We ran r2SCAN on Bi1 Nb2 Rh2 Sb1 (P4̄m2, no. 115) (remark: doubtful) and found that its D(E) averaged from about 0.4 eV below to about 0.4 eV above E_F is 0.737 states/eV per atom and its largest single-site spin moment (m_max) is 1.226 Bohr magnetons. When Ta5Au (P2/m) is calculated with BEEF-vdW, the D(E) averaged from about 0.4 eV below to about 0.4 eV above E_F is 0.981 states/eV per atom.